triclinic H₈CdCuO₄Cl₄ in P1̄, triclinic, F_Cl center (2-fold site), 1 in 12
functional: DFT-PBEsol
net spin magnetic moment per cell: 3 Bohr magnetons
largest local magnetic moment (spin contribution): 0.633 Bohr magnetons

trigonal sodium calcium yttrium fluoride (NaCaYF₆) in P3, trigonal, neutral Fᵢ center, 27-atom cell
functional: DFT-PBEsol
net spin magnetic moment per cell: 1 Bohr magnetons
largest local magnetic moment (spin contribution): 0.586 Bohr magnetons

tetragonal cesium potassium cobalt oxide (CsK₂CoO₂) in I4/mmm, tetragonal, Rb_Cs center, 1 in 5
functional: DFT-PBEsol
net spin magnetic moment per cell: 10 Bohr magnetons
largest local magnetic moment (spin contribution): 1.645 Bohr magnetons

wurtzite MgSe, Bi_Se center, 1 in 36
functional: r²SCAN+rVV10
net spin magnetic moment per cell: 1 Bohr magnetons
largest local magnetic moment (spin contribution): 0.323 Bohr magnetons